First-principles data

GdFePt (Imma) by GGA-PBE -> density of states within about 0.2 eV of the Fermi level 0.848 states/eV per atom, spin polarisation near the Fermi level -50.33 %, largest spin moment on one atom 6.654 μB
cubic perovskite YAlO₃ by PW91 (remark: doubtful: it includes the strain energy of another functional's geometry) -> energy of formation -3.24 eV per atom [experiment: YAlO3 (perovskite, Pnma): formation enthalpy = -1813.4 kJ/mol, or -3.7589 eV/atom (298 K)]